Simulation summary

When tetragonal Ga1 Pt4 Zn3 in I4/mmm is calculated with PBEsol, the calculated band gap is 0.00 eV.

We ran PET-OMat-S (machine-learned potential) on Co3Se4 in C2/m and found that its bulk modulus K is 90 GPa.

We ran r2SCAN+D3(BJ) on a neutral Ge vacancy in LaGeI in P-3m1 (24-atom cell) and found that its average outward displacement of the defect's nearest neighbors is -0.166 Å and its maximum host-atom displacement is 0.167 Å.

When Ir incorporated on the Mg sublattice in akimotoite (magnesium metasilicate) (1-in-14 replacement) is calculated with PBEsol, the total magnetic moment per cell is 1 Bohr magnetons.

We ran PBEsol on the (11$\bar{2}$0) facet of rhombohedral ordered Ga$_{0.5}$Al$_{0.5}$As$_{0.5}$Sb$_{0.5}$ in R3m (4.2 Å thin film) and found that its calculated band gap is 1.43 eV.

We ran vdW-DF2 on Pt substituting for Co in Co2HfSi2 in I4/mmm (1 in 10) and found that its N(E) within ~0.4 eV of E$_F$ is 0.628 states/eV per atom.

When rhombohedral Cu1 Ge1 P1 S1 in R3m is calculated with HSE06, the calculated minimum direct band gap is 0.691 eV.

When Sc incorporated on the Zr sublattice (site 2 of 2) in monoclinic Hf4 N8 Zr3 in C2/m (1-in-6 replacement) is calculated with N12 (remark: doubtful: it includes the strain energy of another functional's geometry), the substitutional energy is -0.19 eV.

When a neutral Fe vacancy in Ba2TiFeO6 in Fm-3m (40-atom cell) is calculated with HSE06, the N(E) within ~0.4 eV of E$_F$ is 0.114 states/eV per atom, the spin polarization ratio near the Fermi energy is 99.39 %, the total magnetic moment per cell is 8 Bohr magnetons and the maximum local spin moment is 3.117 Bohr magnetons.

When As incorporated on the Se sublattice (site 2 of 2) in monoclinic ordered MgSe$_{0.5}$Te$_{0.5}$ in Cm (1-in-12 replacement) is calculated with r2SCAN+rVV10 (remark: doubtful: it includes the strain energy of another functional's geometry), the substitutional energy is 2.87 eV.

When the (11$\bar{2}$0) facet of rhombohedral Ag2 Cu4 Pt1 in R3m (5.4 Å thin film) is calculated with HISS, the calculated band gap is 0.00 eV.

When the (10-10) surface of In5AlAs6 in P31m (12.7 Å film) is calculated with PBEsol, the calculated band gap is 0.85 eV.

When P incorporated on the S sublattice (site 2 of 2) in monoclinic Ag2 Ge1 Rb2 S4 in C2/c (1-in-16 replacement) is calculated with HSE06, the a is 7.717 Å, the lattice constant b is 22.56 Å, the lattice parameter c is 6.404 Å, the avg. dopant–NN distance (2 neighbors) is 2.365 Å and the atomic volume change ΔΩ/Ω$_0$ is 0.570 %.

When monoclinic ordered In$_{0.2}$Al$_{0.4}$Ga$_{0.4}$P$_{0.6}$As$_{0.4}$ in Cm is calculated with r²SCAN, the hole effective mass (harmonic mean over directions) is 0.251 m₀ and the energy relative to the composition-weighted average of InAl$_4$P$_3$As$_2$ and InGa$_4$P$_3$As$_2$ in their Imm2 forms is 2.485 meV per atom.

We ran HSE12s on the (110) facet of tetragonal S4 Sn1 Y5 in I4/m (12.5 Å thin film) (remark: doubtful: it includes the strain energy of another functional's geometry) and found that its surface energy is 0.90 J m⁻².

When the (100) facet of tetragonal strontium iron molybdate in I4/m (8.3 Å thin film) is calculated with PBEsol, the N(E) within ~0.2 eV of E$_F$ is 0.262 states/eV per atom, the spin polarization ratio near the Fermi energy is -74.16 % and the maximum local spin moment is 3.329 Bohr magnetons.

We ran r2SCAN+SOC on F substituting for S (next to 2 Hf and 1 Sb) in a sheet of HfSbS4 (1 in 24) and found that its N(E) within ~0.4 eV of E$_F$ is 0.226 states/eV per atom.

We ran HSE06 on the (11$\bar{2}$0) facet of rhombohedral cesium hexafluoroaurate(V) (CsAuF$_6$) in R$\bar{3}$m (8.1 Å thin film) and found that its calculated minimum direct band gap is 4.831 eV.

When Pt incorporated on the Pd sublattice (site 2 of 4) in monoclinic Fe1 Mn1 Ni4 Pd2 in Pm (12.5% Pt substitution) is calculated with PBEsol, the a is 7.261 Å, the lattice constant b is 3.632 Å, the lattice parameter c is 8.109 Å, the avg. dopant–NN distance (12 neighbors) is 2.595 Å and the atomic volume change ΔΩ/Ω$_0$ is 0.172 %.

When the (110) surface of MnAgZn in P4/nmm (5.9 Å film) is calculated with LDA (remark: doubtful: it includes the strain energy of another functional's geometry), the surface energy is 1.85 J m⁻².

When the (110) facet of cubic Al1 H6 Li1 Rb2 in Fm$\bar{3}$m (5.6 Å thin film) is calculated with TM, the valence band maximum below the vacuum level is 4.16 eV.

When the (100) facet of tetragonal Al2 Ca1 Cu2 in P4/nmm (8.3 Å thin film) is calculated with LDA (remark: doubtful: it includes the strain energy of another functional's geometry), the surface energy is 1.24 J m⁻².

When Hf incorporated on the Zr sublattice (14-fold site) in trigonal Bi2 Ru1 Zr6 in P31m (1-in-18 replacement) is calculated with PET-OMAD-S (machine-learned potential), the substitutional energy is 0.08 eV.

When CsRbK2Pt2Te4 in C2 is calculated with HSE06, the calculated band gap is 1.67 eV.

We ran PBEsol on the (001) surface of Cu4MnTe4 in I-42m (11.8 Å film) and found that its N(E) within ~0.2 eV of E$_F$ is 0.470 states/eV per atom, its spin polarization ratio near the Fermi energy is 44.33 % and its maximum local spin moment is 3.527 Bohr magnetons.

We ran PBEsol+DMFT on Ti incorporated on the Mn sublattice in orthorhombic B4 Mn1 Y1 in Pbam (1-in-8 replacement) and found that its largest persistent d-electron local moment in the paramagnet is 0.746 Bohr magnetons and its largest instantaneous d-electron local moment is 2.026 Bohr magnetons.

We ran PET-MAD-S 1.6 (machine-learned potential) on tetragonal Al1 Ca1 Pt2 Sc1 in I$\bar{4}$m2 and found that its lowest optical-branch frequency at the BZ center (negative for an imaginary mode) is 89.13 cm^-1.

We ran HSE06 on triclinic ordered Hf$_{0.5}$ZrTi$_{0.5}$MoO$_6$ in P1 (remark: doubtful: it includes the strain energy of another functional's geometry) and found that its energy relative to the composition-weighted average of ZrTiMoO$_6$ and HfZrMoO$_6$ in their Cm forms is -1.474 meV per atom.

We ran PBEsol on a neutral Al vacancy in Sr2AlO3H in I4mm (35-atom cell) and found that its total magnetic moment per cell is 2.955 Bohr magnetons and its maximum local spin moment is 0.325 Bohr magnetons.

When monoclinic Ga1 Ge2 Y2 in C2/m is calculated with WC, the N(E) within ~0.4 eV of E$_F$ is 0.481 states/eV per atom.

When Fe5Co3B4 in Cm is calculated with r2SCAN+rVV10, the N(E) within ~0.4 eV of E$_F$ is 0.520 states/eV per atom, the spin polarization ratio near the Fermi energy is -52.26 % and the maximum local spin moment is 2.666 Bohr magnetons.

When monoclinic Ag8 In2 Sn1 in C2/m is calculated with r²SCAN, the a is 15.15 Å, the lattice constant b is 4.229 Å, the lattice parameter c is 6.668 Å, the crystal density is 9.776 g cm⁻³, the mean nearest-neighbour distance is 2.920 Å and the lattice parameter β (conventional cell) is 105.7 deg.